Compound, Symmetry, System, Theory, Energy relative to the unstrained cell [meV/atom], "Uniaxial stress, positive in tension [GPa]"
orthorhombic Ta₂AlCo₅, "C222, orthorhombic", -1.2% uniaxial strain along [100], MACE-MPA-0 (machine-learned potential), 1.347, -2.851